At the PBEsol on rescaled r2SCAN geometries level, (100) cleavage through a layer of substitutional Ru on Ti sites in titanium mononitride (#225) (Ru sheet, 2.79 per nm² or 1 per 4 primitive cells of the plane, charge-balanced cell, separation between atomic planes 2.12 Å apart, outermost atoms Ti and N on either side) (remark: not checked against measurements) shows a change in work of separation per Ru solute atom vs. the undoped crystal, without surface relaxation of -0.73 eV, a peak cohesive stress in unrelaxed cleavage, approximated by the stress at r2SCAN's peak-stress opening of 31.9 GPa and a relative change in peak traction compared with the pure crystal, estimated at the r2SCAN peak opening of -5.0 %.